DFT results

crystal, space group, system, method, remark, result
gaseous GaCl2(hmds), -, name: (bis(trimethylsilyl)amido)dichlorogallium, B2GP-PLYP-D3(BJ)//ωB97X-D3(BJ), -, vertical ionization potential 9.05 eV
"OH- and H-passivated Si(100)-2×1 with one of each per dimer, lined up on opposite sides of the dimer row", -, "reaction O-H* + O-SiH2(NEt2)* → (O)2SiH2* + HNEt2 (later ligand exchange; following O-H* + SiH2(NEt2)2 → O-SiH2(NEt2)* + HNEt2; the grafted Si is bonded to one O of the surface), simulation box cross-sectional area: 1.18 nm2", transition-state theory on r2SCAN+rVV10, this method missed its lab check on barriers; may be largely strain, log10 of the first-order rate constant for barrier crossing in 1/s at 100 °C 1.2; log10 of the first-order rate constant for barrier crossing in 1/s at 200 °C 3.5; log10 of the first-order rate constant for barrier crossing in 1/s at 300 °C 5.1; log10 of the first-order rate constant for barrier crossing in 1/s at 400 °C 6.2
(0001) surface of β-Si3N4 terminated by Cl (6.0 nm⁻²) and NH (6.0 nm⁻²), -, "etch step (*N)2(*NH)SiCl + HF(g) + HF(g) → (*N)(*NH)SiClF + *NH + HF(g) (HF breaking the Si-N back bond (to *N), with a second HF as the proton's relay), simulation box with 1.50 nm² in-plane area", HSE06-D3(BJ)//r2SCAN+rVV10, not checked against measurements, "pre-reaction coadsorption energy of the two molecules (negative values indicate binding) -0.51 eV; E(separated products) − E(separated reactants) 0.43 eV; rxn energy (sep. reactants → sep. products, best site found) 0.14 eV; adsorbed product complex energy with respect to the isolated reactants 0.22 eV"
magnesia, Fm-3m, "Al(Mg)–H(i) center, spin-1/2 center with charge +1, near-Cs symmetry", PBEsol on HSE06 geometries, this charge is never the stable one, summed spin population Σρ(Al) 0.01 electrons; summed spin population Σρ(H) 0.45 electrons; summed spin population Σρ(Mg) 0.04 electrons; summed spin population Σρ(O) 0.50 electrons
reaction Rh(cod)* + O* → Rh(cyclo[CH2CH2CHCHCH2CHCHCH])* + OH* on Rh(100), -, "cod: 1,5-cyclooctadiene", r2SCAN+rVV10//rev-vdW-DF2, the same calculation in rev-vdW-DF2 missed its lab check, energy barrier measured from the isolated adsorbed reactants 1.18 eV
near-interface N dangling bond back-bonded to three Al atoms in Al2O3/Al0.25Ga0.75N(0001), -, "1.1 Å into the Al0.25Ga0.75N from interface 2, the N face, (000-1), of Al0.25Ga0.75N against Al2O3, total charge 0, reaction: N-H → bare N + H on a nearby anion", RPBE, one path at one site in one model; not checked against measurements, "forward reaction barrier 1.37 eV; activation energy for the reverse reaction, Ea,r 0.24 eV; EFS − EIS 1.13 eV"
a shorted capacitor of polar (Pca21) Hf0.5Zr0.5O2 (001) between Mo(110) electrodes, -, "8 cation planes thick, ordered alloy, bcc Mo strained to fit the film, single domain, polarization counted from cubic fluorite, with Si in place of all the outermost cations at its top interface, polarized toward the top interface", r2SCAN+rVV10, not checked against measurements; an interface reacted, "E⊥ in the film (normal to the film plane, negative if opposing P) -3.1 MV/cm"
amorphous oxide of In and Zn in the atomic ratio 1:3, -, "Zn atom (bonded to 4 O; 3.81 Å from the defect) at an O vacancy (charge +2; the missing O was bonded to 1 In and 3 Zn; nearest metals Zn at 2.4 Å, In at 2.4 Å, Zn at 2.5 Å, Zn at 2.7 Å and Zn at 2.9 Å)", HSE06 on r2SCAN geometries, "such values missed their lab check; a learned potential made the glass; the sign means little, as η is near 1", ⁶⁷Zn quadrupolar coupling constant C_Q -15.7 MHz
TaN, Fm-3m, "free-standing 0.74 nm diameter [100] nanowire, 18 atoms per repeat, as Ta9N9, 300 K, current along the wire", RPBE on rescaled r2SCAN geometries, not checked against measurements, ballistic Landauer conductance 5.99 G₀; ballistic conductance per unit cross-sectional area 1.05 ×10¹⁵ S/m²; ballistic conductance per unit area relative to bulk 0.722; ratio of electrical conductivity to that of the bulk for a common constant relaxation time 0.579
InF3(01-12), -, "ligand transfer F* + SiCl4 → Cl* + SiFCl3, which hands Cl to a top In atom (originally bonded to 6 F; already with 1 Cl in place of as many F), periodic surface cell, 1.17 nm² in area", ωB97M-V//r2SCAN+rVV10, r2SCAN+rVV10 missed its lab check on barriers; a lower path may exist, "E(TS) − E(adsorbed state) 0.70 eV; relative energy of the transition state, with the separated reactants as zero 0.21 eV"
"hydroxylated monoclinic ZrO2(-111), with 4.5 bridging OH per nm²", -, "O atom (in C9H17N2O3Zr; bonded to 2 O) of the adsorbed product of the step O-Zr(C5H5)(NMe2)2* + O3 → O-Zr(C5H5)(NMe2)(NMeCH2-OOOH)* (earlier: ZrCp(NMe2)3 binds at O-H and loses NMe2 as HNMe2), coverage 0.75 per nm²", r2SCAN on r2SCAN+rVV10 geometries, the product may have lower forms, net Bader charge of the oxygen atom in the ground state -0.05 e
SiH2I2 adsorbed on Co/Si-terminated CoSi(100) precovered with 8.5 Cl per nm², -, 1.17 nm² cell, rev-vdW-DF2, the surface itself rearranges; it may split as it lands, I–Si bond length in the adsorbate 2.46 angstrom; Si–H bond length in the adsorbate 1.49 angstrom
the reaction HfH(NH2)CpCl* → HfH(NH2)Cl* + (Cp)* on Hf/N-terminated HfN(100), -, -, harmonic transition-state theory on optB88-vdW//rev-vdW-DF2, the same calculation in rev-vdW-DF2 missed its lab check on barriers, "decadic logarithm of the forward rate coefficient in s⁻¹ at 200 °C -5.6; decadic logarithm of the forward rate coefficient in s⁻¹ at 300 °C -2.3; decadic logarithm of the forward rate coefficient in s⁻¹ at 400 °C 0.0; log10 kb (s⁻¹ per site, unit coverages) at 300 °C 2.4"
Zn-doped Σ5 (310)[001] symmetric tilt grain boundary in fcc Ir, -, "substitutional solute on the Ir site, 1.07 atoms nm⁻²", PBEsol + Landauer transport, the same calculation in r2SCAN missed its lab check on pure metals' clean boundaries; may not be converged, excess specific resistance relative to the clean boundary -0.002 fΩ m²; resistance-area product 0.782 fΩ m²; mean reflection coefficient for electrons 61.7 %; Landauer G/A 0.7888 ×10¹⁵ S/m²
strontium fluoride, Fm-3m, "fluorite lattice, pulled along [100], free to deform laterally and in shear", r²SCAN, -, length of the most stretched F–F bond at 0% tensile strain 2.894 angstrom; length of the most stretched F–F bond at 1% tensile strain 2.923 angstrom; length of the most stretched F–F bond at 2.5% tensile strain 2.967 angstrom; length of the most stretched F–F bond at 5% tensile strain 3.039 angstrom; length of the most stretched F–F bond at 7.5% tensile strain 3.111 angstrom; length of the most stretched F–F bond at 10% tensile strain 3.184 angstrom
otherwise clean AlN(10-10), -, "reaction OH* + H* → O* + H2(g) (elimination from an adsorbed fragment; the group's H leaves with the other site's H, and its O atom bonds to that site) at two bonded surface atoms (Al-OH and N-H), 1.23 nm² cell", RPBE//r2SCAN+rVV10, not checked against measurements, "ΔE_rxn (to separated products) 4.17 eV; reaction energy to the adsorbed products, before desorption 4.10 eV; desorption energy of the gaseous byproduct 0.07 eV"
"HBr-treated TiO2 anatase (001) (bare before treatment, 3.1 HBr/nm² adsorbed)", -, "removal of one surface atom as H2O(g), periodic surface cell, 1.28 nm² in area", rev-vdW-DF2//r2SCAN+rVV10, "not checked against measurements; a rebuilt layer, which a real surface needn't reach; an upper bound; the starting surface has a lower form", "removal energy at the easiest site found, with any ligands taken from the surface 0.98 eV"
Cl loss from MoO2Cl2* to give MoO2Cl* and Cl* on the Si-terminated (110) facet of Mo3Si already carrying 11.8 O adatoms per nm², -, slab area 1.35 × 10⁻¹⁴ cm² per cell, harmonic transition-state theory on r2SCAN+rVV10//rev-vdW-DF2, "the same calculation in rev-vdW-DF2 missed its lab check on clean surfaces' barriers; the surface itself rearranges; the layer rearranges into a higher form than its reference, and a lower one may exist; it may split as it lands; the layer has a lower arrangement that the search missed", decadic logarithm of the forward rate coefficient in s⁻¹ at 200 °C 8.1; decadic logarithm of the forward rate coefficient in s⁻¹ at 300 °C 8.8; decadic logarithm of the forward rate coefficient in s⁻¹ at 400 °C 9.3
clean TiN(100), -, "ordered monolayer of the sulfonic acid C10H5F17O3S (R-SO3H → RSO3* + ½ H2, R = 1H,1H,2H,2H-perfluorodecyl), 3.74 molecules/nm², 2 per cell", BEEF-vdW on rev-vdW-DF2 geometries, not checked against measurements, reaction energy per molecule relative to the uncoated surface and gas-phase molecules (negative = favorable) -3.35 eV; bare-surface work function Φ0 3.14 eV
amorphous In-Ga-Zn oxide (In:Ga:Zn = 2:1:2), -, "O atom (bonded to 2 In and 1 Ga; to 3 In and 1 Ga without the defect; 2.75 Å from the defect) at an O vacancy (charge +2; the missing O was bonded to 2 In, 1 Ga and 1 Zn; nearest metals Ga at 2.1 Å, Zn at 2.4 Å, In at 2.4 Å, In at 2.7 Å and Ga at 3.0 Å)", r²SCAN, "not checked against measurements; a learned potential made the glass; includes a lasting rearrangement of the glass; without the cell's charged background, about 0.2 eV higher per unit of positive charge; with the core hole its sign may differ", initial-state chemical shift of the O 1s binding energy from its mean in the defect-free film 0.14 eV; initial-state oxygen 1s core-electron binding energy minus that of the same atom without the defect 0.04 eV
Nb4N3, I4/mmm, "Y(Nb) center, lowest-energy inequivalent site, rich limits bounded by the elemental phases or spontaneous vacancy formation, competing compounds not considered", PBEsol on r2SCAN geometries, not checked against measurements, "defect formation energy of dissolved Y, Nb-rich chemical potentials, bulk Y reference -0.33 eV; defect formation energy of dissolved Y, N-rich chemical potentials, bulk Y reference -2.36 eV"
single Mn adatom at an A step (with a square microfacet) of Re(0001), -, -, transition-state theory on r2SCAN+rVV10, "this method missed its lab check on barriers; functionals disagree on its spin; the prefactor is assumed, and may be tenfold off", push-out rate per path for descending the step at 25 °C 0.0068 s⁻¹; push-out rate per path for descending the step at 100 °C 5.1 s⁻¹; push-out rate per path for descending the step at 250 °C 9800 s⁻¹; push-out rate per path for descending the step at 400 °C 650000 s⁻¹
amorphous oxide of Ga and Zn in the atomic ratio 1:1, -, "O atom (bonded to 2 Ga and 2 Zn; 3.30 Å from the defect) at an O vacancy holding one H (charge -1; as H on metal; the missing O was bonded to 1 Ga and 2 Zn; nearest metals Ga at 1.7 Å, Zn at 2.0 Å, Zn at 2.3 Å, Zn at 2.8 Å and Ga at 3.6 Å)", r²SCAN, such values missed their lab check; a learned potential made the glass; it may ionize in a larger cell; metals trap two of the electrons, electric quadrupole coupling constant C_Q of the O-17 nucleus -1.70 MHz; ηQ 0.71
Si(CH3)4 + CH3OH → Si(CH3)3(OCH3) + CH4 (gas-phase protonolysis), -, -, ωB97X-D3(BJ), -, ΔS_rxn at 298 K and 1 bar -1.9 J/(mol K); zero-point vibrational energy contribution to the heat of reaction -2.2 kJ/mol